Computed values

In2AlGaS4 (I-42m)
functional: BEEF-vdW
formation energy per atom: -0.76 eV atom⁻¹

Hf2Mo (P-3m1)
functional: PBEsol
formation energy per atom: 0.04 eV atom⁻¹

TiRhAu (C2/c)
functional: r2SCAN+SOC
formation energy per atom: -0.60 eV atom⁻¹

YNi2Al (P63/mmc)
functional: PBEsol
formation energy per atom: -0.57 eV atom⁻¹